trigonal MoVS3Te (P3m1); optB88-vdW; magnetization M 0.1 μB per atom
rhombohedral Ba2LaRuO6 (R-3), +1.5% biaxial strain in the (0001) plane; PBEsol+DMFT (remark: not the ground state); largest paramagnetic-state d-shell local moment at long times 2.394 Bohr magnetons; max. instantaneous d moment 2.705 Bohr magnetons
orthorhombic W2B3 (Imm2); HSE; formation energy -0.3 eV per atom
cubic MgRuIrAl (F-43m); GGA-PBEsol (remark: without LO-TO splitting); ω_max(Γ) 357 cm^-1